DFT results

Crystal & Space group & Method & ΔE relative to Cmcm [meV atom⁻¹] \\
\hline
InI (indium(I) iodide) & #216 & SCAN & 199.1 \\